DFT results

compound  symmetry  method  bulk modulus [GPa]
Cu2S  P43212  r2SCAN+rVV10  108